First-principles data

With r²SCAN, we obtain for Mn substituting for Ni at the Σ3 (111)[1-10] symmetric tilt grain boundary in CsCl-type NiAl (one solute atom per 0.57 nm²) (remark: not checked against measurements) an E_seg,min (from a substitutional site in bulk NiAl, negative if bound) of -0.41 eV.